Calculated properties

Task: estimate the GFN1-xTB (tight binding) result for NbWS3Se (P3m1).
Answer: lowest ω_opt(Γ) (< 0 if imaginary) 12.32 cm⁻¹

Q: What does PBEsol give for the Mn-Sn compound MnSn2 (I4/mcm) (under biaxial strain of -0.75% in the (100) plane)?
A: The density of electronic states g(E) within roughly 0.2 eV on either side of the Fermi level is 0.560 states/eV per atom, the spin polarization near E_F is -33.69 %, the largest atomic spin magnetic moment is 2.135 μB and the half-trace of the in-plane stress tensor (compression negative) is -1.738 GPa.
Measurements on unstrained MnSn2 (tetragonal, I4/mcm) find an ordered moment of 2.33 μB (for Mn, 4.2 K).